| Compound | Space group | System | Method | Remark | Result |
|---|---|---|---|---|---|
| 3C-SiC | #216 | substitutional Ni on the C site, defect charge +2, off-center Ni resembling an interstitial next to a vacancy, scattering by free carriers excluded, 1e20 defects per cm³ | r²SCAN + T-matrix and Boltzmann transport | this method missed its lab check on dopants that give free carriers; may not be converged in the phonon mesh | lattice thermal conductivity κ_L at 300 K in the mass-only approximation for defect scattering 268 W/(m·K) |
| wurtzite AlN | P63mc | Mg on Al's site, charge -1, no free-carrier scattering, 1e20 defects/cm³, averaged over directions | r²SCAN + T-matrix and Boltzmann transport | this method missed its lab check on dopants that give free carriers; the defect's scattering is probably a little low | lattice thermal conductivity at 300 K with defect scattering from force-constant changes only 268 W/(m·K) |